crystal; symmetry; case; method; remark; ¹⁷⁷Hf isotropic hyperfine parameter a_iso [MHz]; ¹⁷⁷Hf dipolar HFC A_dip (A∥ = A_iso + 2A_dip) [MHz]
monoclinic hafnium oxide; P21/c; hydrogen-scandium pair (H_i–Sc_Hf), charge -1, spin 1/2, about C1 symmetry, nucleus: Hf with 7 O at 2.08 to 2.24 Å, 3.34 Å from the atom with the most spin; PBEsol on HSE06 geometries; "hardly checked against measurements for such a metal; this charge is never the stable one; the orbital term is left out, and may be large; the isotropic part lacks core polarization"; -8.11; 4.48